DFT results

Q: What does DFT (r2SCAN) give for AlMg5Y6 in Cmmm?
A: The nearest neighbours (Y–Al) is 3.18 Å and the nearest neighbours (Y–Mg) is 3.24 Å.

Task: estimate the r2SCAN shifted to the HSE06 gap + spin-orbit coupling result for Al2AsBi in I-42d.
Answer: refractive index at long wavelengths 3.33, electronic permittivity 11.1, refractive index at 589 nm 4.19, birefringence at long wavelengths 0.013, birefringence at 589 nm 0.035 and onset of direct absorption at 1 per μm 1.27 eV

Task: estimate the r2SCAN+rVV10 shifted to the HSE06 gap result for C28H40B2N8Ni in P-1.
Answer: refractive index at long wavelengths 1.66, electronic permittivity 2.77, refractive index at 589 nm 1.68, birefringence at long wavelengths 0.108, birefringence at 589 nm 0.114 and Abbe number 54

Q: What does DFT (r2SCAN) give for Ca2P6Rh6Sr in Immm?
A: The resistivity times mean free path along worst axis is 27.4 ×10⁻¹⁶ Ω m².

Q: What does DFT (r2SCAN) give for AlFe2W in Fm-3m?
A: The unscreened plasma energy of free electrons is 4.08 eV, the lowest plasmon is 21.58 eV, the sunlight absorbed by an opaque piece is 44 %, the daylight through a 10 nm film is 19 % and the mean interband ε2 from 800 to 2500 nm is 29.

Q: What does DFT (r2SCAN) give for AgAsPt5 in P4/mmm?
A: The elastic constant (C11) is 265 GPa, the elastic constant (C12) is 200 GPa, the elastic constant (C13) is 169 GPa, the elastic constant (C33) is 258 GPa, the elastic constant (C44) is 56.7 GPa and the elastic constant (C66) is 98.5 GPa.

Task: estimate the hybrid DFT (HSE06) result for RbCoOsP2 in I-4m2.
Answer: theoretical band gap with spin-orbit coupling 0.00 eV

Task: estimate the DFT (r2SCAN) result for NiPtRhSc in Pmmm.
Answer: states at Fermi level with spin-orbit coupling 0.66 per eV per atom and cohesive energy with spin-orbit coupling 5.50 eV/atom

Q: What does DFT (r2SCAN) give for Ni3Sc2Zr in Cmmm?
A: The absorption of a small sphere in water (400 to 700 nm) is 17 μm²/μm³ and the absorption of a small sphere in water (700 to 1350 nm) is 9.3 μm²/μm³.

Task: estimate the DFT (r2SCAN) result for Ra3PaO6 in R-3.
Answer: net moment 0.10 μB/atom

Task: estimate the DFT (r2SCAN) result for Mg8Au2Sn in Cm.
Answer: energy of formation -0.31 eV/atom

Q: What does DFT (r2SCAN) give for Mg4Si3Sr in P4/mmm?
A: The elastic constant (C11) is 123 GPa, the elastic constant (C12) is 18.4 GPa, the elastic constant (C13) is 28.3 GPa, the elastic constant (C33) is 120 GPa, the elastic constant (C44) is 49.3 GPa and the elastic constant (C66) is 39.1 GPa.